DFT results

VNbHf2O8F2 [#8], at a pressure of 4 GPa
functional: r2SCAN
density ρ: 5.894 g/cm^3
average nearest-neighbor distance ⟨dNN⟩: 1.837 Å
minimum distance from Hf to its nearest neighbors: 2.001 Å
ΔV/V0: -17.50 %